* CCuFeLa2 (P4/mmm): r2SCAN meta-GGA reflectance at 450 nm 48 %, reflectance at 550 nm 49 %, reflectance at 633 nm 49 %, reflectance at 650 nm 50 %
* Ca2PdZn (P21/m): r2SCAN meta-GGA reflectance at 450 nm 54 %, reflectance at 550 nm 67 %, reflectance at 633 nm 64 %, reflectance at 650 nm 63 %
* Ba2AuSi3 (Fmmm): r2SCAN meta-GGA reflectance at 450 nm 40 %, reflectance at 550 nm 42 %, reflectance at 633 nm 41 %, reflectance at 650 nm 40 %
* MoNb2Ta3 (P21/m): r2SCAN meta-GGA reflectance at 450 nm 52 %, reflectance at 550 nm 51 %, reflectance at 633 nm 55 %, reflectance at 650 nm 56 %
* MgPtAu2 (P4/mmm): r2SCAN meta-GGA reflectance at 450 nm 58 %, reflectance at 550 nm 65 %, reflectance at 633 nm 67 %, reflectance at 650 nm 67 %
* Ga2YZn10 (Fmmm): r2SCAN meta-GGA reflectance at 450 nm 74 %, reflectance at 550 nm 73 %, reflectance at 633 nm 70 %, reflectance at 650 nm 70 %
* Ge3In3La2 (Pmmm): r2SCAN meta-GGA reflectance at 450 nm 65 %, reflectance at 550 nm 71 %, reflectance at 633 nm 72 %, reflectance at 650 nm 73 %
* Al2Ba3Pd7 (R-3m): r2SCAN meta-GGA reflectance at 450 nm 50 %, reflectance at 550 nm 49 %, reflectance at 633 nm 50 %, reflectance at 650 nm 51 %
* CFeSc2Sn (P4/mmm): r2SCAN meta-GGA reflectance at 450 nm 44 %, reflectance at 550 nm 44 %, reflectance at 633 nm 44 %, reflectance at 650 nm 45 %
* AlAuDy (Pnma): r2SCAN meta-GGA reflectance at 450 nm 45 %, reflectance at 550 nm 52 %, reflectance at 633 nm 58 %, reflectance at 650 nm 59 %
* C3N3OSc8 (R-3m): r2SCAN meta-GGA reflectance at 450 nm 30 %, reflectance at 550 nm 33 %, reflectance at 633 nm 30 %, reflectance at 650 nm 31 %
* IrNi2Zn6 (P-3m1): r2SCAN meta-GGA reflectance at 450 nm 49 %, reflectance at 550 nm 58 %, reflectance at 633 nm 60 %, reflectance at 650 nm 60 %
* Si2Y5Zn (I4/mcm): r2SCAN meta-GGA reflectance at 450 nm 38 %, reflectance at 550 nm 43 %, reflectance at 633 nm 46 %, reflectance at 650 nm 48 %
* Ni2PtSe4 (P-1): r2SCAN meta-GGA reflectance at 450 nm 48 %, reflectance at 550 nm 52 %, reflectance at 633 nm 53 %, reflectance at 650 nm 54 %
* Cr23C6-type B6Co23: r2SCAN meta-GGA reflectance at 450 nm 57 %, reflectance at 550 nm 61 %, reflectance at 633 nm 61 %, reflectance at 650 nm 61 %
* Mg4IrAg3 (P4/mmm): r2SCAN meta-GGA reflectance at 450 nm 67 %, reflectance at 550 nm 67 %, reflectance at 633 nm 71 %, reflectance at 650 nm 72 %